DFT results

At the r²SCAN+D3(BJ)-ATM level, Cu6MoO8 in No. 200 shows a D(E) averaged from about 0.4 eV below to about 0.4 eV above E_F of 0.394 states/eV per atom, a DOS spin polarization near E_F of 7.65 % and a largest atomic spin magnetic moment of 1.404 Bohr magnetons.
At the r²SCAN+SOC level, Heusler ScPd2Al shows a D(E) averaged from about 0.4 eV below to about 0.4 eV above E_F of 0.478 states/eV per atom.